| Crystal | Space group | Case | Functional | Remark | Result |
|---|---|---|---|---|---|
| ZnInGaO4 | R3m | Si on O's site, ordered model, (1 Zn + 3 In)-coordinated O site, charge +4, Si relaxed off the site, like an interstitial beside a vacancy, no free-carrier scattering, averaged over directions | r2SCAN + T-matrix and Boltzmann transport | this method missed its lab check on dopants that give free carriers; the defect's scattering is probably a little low; rough, as it's largely extrapolated to long waves; the real, disordered material conducts heat much less well; rough, as an atom is too loosely held to be harmonic | lattice thermal conductivity at 300 K for a defect concentration of 1 × 10²¹ cm⁻³ 4.81 W m-1 K-1 |
| monoclinic ZrO2 | P21/c | N on O's site next to Ti on Zr's site, charge +2, spin 1/2, on the O site with 3 Zr at a mean 2.09 Å, about C1 symmetry, nucleus: Zr with 6 O at 2.05 to 2.27 Å and 1 N at 2.37 Å, 2.37 Å from the atom with the most spin | PBEsol on HSE06 geometries | hardly checked against measurements for such a metal; the isotropic part is numerically unsure by about 3 MHz; the isotropic part lacks core polarization | isotropic component of the ⁹¹Zr hyperfine tensor 5.37 MHz |
| amorphous In-Ga-Zn-O (In:Ga:Zn = 3:2:1) | - | Ga atom (with a share of the trapped electrons; neighbours O at 1.85, 1.88 and 1.98 Å; nearest metal In at 2.88 Å; 1.82 Å from the defect) at an O vacancy (charge 0; the missing O was bonded to 1 In and 2 Ga; nearest metals In at 1.7 Å, Ga at 1.8 Å, Ga at 2.6 Å, Ga at 3.1 Å and In at 3.8 Å) | DFT-r2SCAN | not checked against measurements; a learned potential made the glass; with the core hole its sign may differ | Ga 1s binding energy shift without final-state effects, relative to the Ga average in the defect-free film 0.15 eV; initial-state chemical shift of the Ga 1s XPS binding energy from the same atom's defect-free value -0.15 eV |
| Al(CH3CH(CH2)CH3)2 adsorbed on Al-terminated D023-ZrAl3(110) | - | - | RPBE//rev-vdW-DF2 | the same calculation in rev-vdW-DF2 missed its lab check; some starts fell apart, so it may be short-lived | formation energy, ΔE$_{form}$, using solid Al, CH$_{4}$ gas and H$_{2}$ gas as references 6.38 eV |